DFT results

Crystal  Symmetry  Method  ρ [g/cm^3]  DOS(EF) [per eV per atom]
hexagonal La-Cd compound LaCd₂  P6/mmm, No. 191  DFT (PBEsol)  7.95  0.74